Computed values

With RPBE on rescaled r2SCAN geometries (VASP), we obtain for substitutional P solute on the Ag site at a coherent (111) twin boundary in Ag [#225] (with respect to the same site in the bulk) (remark: not checked against measurements) a segregation energy in a hexagonally stacked layer 0.0 Å from the fault centre of -0.015 eV and a site energy at 2.4 Å from the fault center (cubic stacking) of -0.007 eV.
Calculations on Te on Se's site at the I2 stacking fault on (0001) in CdSe [P63mc] (charge 0, relative to its site in the bulk) with PBEsol on rescaled r2SCAN geometries (VASP) (remark: not checked against measurements) yield a site energy at 0.4 Å from the fault center toward the anion face (cubic stacking) of -0.007 eV and an E_seg (cubic stacking, 3.1 Å from the fault midplane toward the cation face) of -0.006 eV.
With r2SCAN (VASP), we obtain for Cu on Al's site at the coherent twin boundary on (111) in Al3Sc [Pm-3m] (a mirror twin, relative to its site in the bulk) (remark: not checked against measurements) an E_seg (0.0 Å from the fault midplane, coordinated by 8 Al + 4 Sc) of -0.117 eV, an E_seg (2.3 Å from the fault midplane, coordinated by 8 Al + 4 Sc) of 0.034 eV and an E_seg (4.7 Å from the fault midplane, coordinated by 8 Al + 4 Sc) of 0.007 eV.
Calculations on the Pb solute atom at the (111) surface of Cu [#225] (unreconstructed vicinal (332) surface, close-packed B-type steps (triangular microfacet), terrace width 11.7 Å, one Pb per 7.6 Å of step length, relative to Pb substituting for a surface Cu atom at the terrace center) with PBEsol (remark: not checked against measurements; sensitive to the k-mesh) yield a site energy of the solute embedded in the step edge in place of one copper atom of -0.37 eV, a site energy E_site of an impurity substituting for an outermost-layer Cu atom at the bottom of the step of 1.32 eV, a site energy as a step-attached adatom (extra Cu atom referenced to the bulk) of -0.17 eV and a terrace adatom site energy E_site (bulk reference for the extra host Cu atom) of 0.42 eV.